Calculated properties

HI on Pt(111)
functional: rev-vdW-DF2
remark: some starts fell apart, so it may be short-lived
nearest surface Pt distance from adsorbate I: 2.67 Å
I–H bond length in the adsorbate: 1.65 Å